* a-InGaZnO (In:Ga:Zn = 1:1:4) with one O atom replaced by F, site-averaged value: HSE06 (remark: a learned potential made the glass; not checked against measurements; some of its traps are shallow in r2SCAN, and may ionise in a larger cell) transition level below conduction band (+1/-1) -0.74 eV
* a-InGaZnO (In:Ga:Zn = 5:1:3) with one O atom replaced by N, O site originally coordinated by Ga (1.85 Å) and two Zn (1.94 and 1.95 Å): DD-PBE0 (remark: a learned potential made the glass; not checked against measurements, and a related check on crystals missed; one site in one model) transition level below conduction band (+1/-1) 1.08 eV, transition level above valence band (+1/-1) 1.89 eV
* N on O's site in amorphous InGaZnO4 of low density (5.24 g/cm³), at an O site originally bonded to Ga at 1.82 Å, Zn at 1.90 Å, In at 2.11 Å: DD-PBE0 (remark: a learned potential made the glass; not checked against measurements, and a related check on crystals missed; one site in one model; includes a lasting rearrangement of the glass) transition level below conduction band (+1/-1) 1.76 eV, transition level above valence band (+1/-1) 2.16 eV
* amorphous indium gallium oxide (1:2 In:Ga) with one O replaced by N, O site originally coordinated by Ga (1.82 Å) and two In (2.10 and 2.21 Å): HISS (remark: a learned potential made the glass; not checked against measurements, and a related check on crystals missed; one site in one model) transition level below conduction band (+1/-1) 1.58 eV, transition level above valence band (+1/-1) 2.20 eV
* intact O₂ molecule in the interstitial space of amorphous In–Ga–Zn oxide (In/Ga/Zn = 3/1/2), next to a void, where at charge 0 it settles as molecular O₂ in the triplet state, both O atoms lacking bonds to metal cations: HSE06 (remark: a learned potential made the glass; not checked against measurements, and a related check on crystals missed; one site in one model) transition level below conduction band (0/-1) -0.09 eV
* interstitial O in amorphous In2O3, at a site where it rests at charge 0 as a peroxide ion, with O bonded to In at 2.17 Å, In at 2.46 Å, In at 2.46 Å, and O bonded to In at 2.12 Å, In at 2.22 Å: r2SCAN (remark: a learned potential made the glass; not checked against measurements, and a related check on crystals missed; the RPA puts such levels lower in energy; one site in one model; includes a lasting rearrangement of the glass) transition level below conduction band (0/-2) 0.36 eV
* interstitial O in amorphous In-Zn oxide (In:Zn = 5:1), at a site where it rests at charge 0 as a peroxide ion, with O bonded to In at 2.13 Å, In at 2.21 Å, and O bonded to In at 2.14 Å, In at 2.33 Å, In at 2.63 Å: r2SCAN (remark: a learned potential made the glass; not checked against measurements, and a related check on crystals missed; a single hole may be bound too weakly; one site in one model) transition level below conduction band (0/-1) -0.16 eV, transition level below conduction band (-1/-2) 0.51 eV, transition level above valence band (0/-1) 0.85 eV, transition level above valence band (-1/-2) 0.19 eV
* oxygen vacancy in amorphous In–Ga–Zn–O (In:Ga:Zn = 4:1:1), sample average: HISS (remark: a learned potential made the glass; not checked against measurements; some of its traps are shallow in r2SCAN, and may ionise in a larger cell) transition level below conduction band (+2/0, between each charge's most stable site) -0.25 eV
* O_i defect in amorphous In-Zn oxide, cation ratio In:Zn = 2:1, site whose q = 0 relaxed structure is a peroxide, In–O distances 2.20 and 2.26 Å to one O and 2.18, 2.26 and 2.31 Å to its partner: DD-PBE0 (remark: a learned potential made the glass; not checked against measurements, and a related check on crystals missed; a single hole may be bound too weakly; one site in one model) transition level below conduction band (0/-1) 0.41 eV, transition level below conduction band (-1/-2) 0.80 eV, transition level above valence band (0/-1) 2.05 eV, transition level above valence band (-1/-2) 1.66 eV
* oxygen vacancy in amorphous In–Ga–Zn–O (In:Ga:Zn = 2:1:2), S4 (161-atom structural model): r2SCAN (remark: a learned potential made the glass; not checked against measurements; the RPA puts such levels lower in energy; corrected for the glass's own relaxation) transition level below conduction band (+2/0, between each charge's most stable site) -0.48 eV
* interstitial oxygen in amorphous indium gallium zinc oxide (In:Ga:Zn = 2:1:1), at a site where it rests at charge 0 as a peroxide ion, with O bonded to Ga at 1.87 Å, In at 2.22 Å, and O bonded to Zn at 2.12 Å, In at 2.13 Å, In at 2.50 Å: HSE06 (remark: a learned potential made the glass; not checked against measurements, and a related check on crystals missed; the RPA puts such levels lower in energy; one site in one model; includes a lasting rearrangement of the glass) transition level below conduction band (0/-2) 1.00 eV
* oxygen vacancy in amorphous In–Ga–Zn–O (In:Ga:Zn = 3:1:1), S4 (168-atom structural model): DD-PBE0 (remark: a learned potential made the glass; not checked against measurements) transition level below conduction band (+2/0, between each charge's most stable site) 0.04 eV